Calculated properties

Q: What does a dielectric-dependent hybrid+SOC give for the interface of Ba0.5Pb0.5Hf0.25Sn0.75O3 with Sr0.5Pb0.5Sn0.75Ti0.25O3, (001) orientation, at the in-plane lattice constant of Sr0.5Pb0.5Sn0.75Ti0.25O3 (remark: this method failed a lab check: barrier for electrons)?
A: The ΔEc (Sr0.5Pb0.5Sn0.75Ti0.25O3 relative to Ba0.5Pb0.5Hf0.25Sn0.75O3) is 0.068 eV.

Q: What does HSE06+SOC give for InAs0.875Sb0.125/AlSb on InAs(001)?
A: The ΔEc (AlSb relative to InAs0.875Sb0.125) is 1.347 eV, the ΔEv (InAs0.875Sb0.125 relative to AlSb) is -0.063 eV, the computed band gap Eg of InAs0.875Sb0.125 is 0.136 eV and the computed band gap Eg of AlSb is 1.419 eV.